the Boltzmann equation for a metal (on r2SCAN's electron-phonon coupling, with PBEsol's spin-orbit correction) gives Sr₂PtIn₃ intermetallic (Cm) (spin-orbit: if heavy) a phonon-limited electrical resistivity at room temperature (r2SCAN, including any spin-orbit correction) of 34.38 micro-ohm cm, a lowest principal resistivity ρ_min at room temperature (phonon scattering only) of 24.85 micro-ohm cm, an electrical resistivity anisotropy ratio (max/min) of 3.13, a r2SCAN electron mean free path at room temperature, including any spin-orbit correction of 10.6 nm, a r2SCAN Drude scattering time τ of electrons at room temperature, including any SOC correction of 14.2 fs and a r2SCAN resistivity of a square wire of width 8 nm at room temperature, including any spin-orbit correction of 46.2 micro-ohm cm. r2SCAN+U gives karrooite (magnesium dititanate) a magnetic moment of 0.00 μB/atom. PBEsol gives Zn₃SeS₂ (Cc) (temperature: 300) a phonon contribution to the thermal conductivity along c at room temperature (Peierls–Boltzmann equation, GGA-PBEsol) of 18.56 W/m·K. r²SCAN predicts that Ti₃PN (Cmcm) has a ΔHf of -1.55 eV per atom. PBEsol gives LaCu6Ag6 (Immm) a K0 of 120 GPa. HSE06 predicts that the strontium calcium titanium oxide SrCa₂Ti₂O₇ (Cmc2₁) has a calculated Eg^dir of 3.76 eV, a mass density of 4.28 g/cm^3 and a ΔE vs. competing phases of 26 meV atom⁻¹. r²SCAN gives MnGa₃ intermetallic (P4₂/mnm) a magnetic moment of 0.00 μB/atom. LDA gives Sr₃MgIn intermetallic (Cmcm) a calculated band gap of 0.00 eV. r²SCAN gives Mg2Co3AlS8 (R-3m) a ΔHf of -0.92 eV per atom. r²SCAN predicts that the strontium calcium phosphide SrCaP₂ (P6̄2m) has an average volume per atom of 26.3 Å^3/atom. r²SCAN predicts that spinel CuAl₅S₈ has a magnetic moment of 0.00 μB/atom. r2SCAN+rVV10 gives SbTeSe (C2/m) a calculated band gap of 0.00 eV. r²SCAN gives the yttrium zirconium oxide Y₂ZrO₅ (Pnma) a mass density of 6.15 g/cm^3, a ΔE vs. competing phases of 30 meV atom⁻¹ and a cohesive energy per atom of 7.34 eV per atom. r2SCAN, of the electrons alone, at long wavelengths gives AlGeTe (R3̄m) an optical anisotropy Δn of 0.505 and an optical index n of 2.996. perturbation theory (r2SCAN) gives SnSi₂Te₆ (C2/c) (temperature: 300, bands: hse06, carriers: holes, doping: 19) an ε∞ (AMSET input) of 10.0. r2SCAN+rVV10 gives the niobium carbide Nb₃C₂ (R3̄m) an average volume per atom of 12.9 Å^3/atom.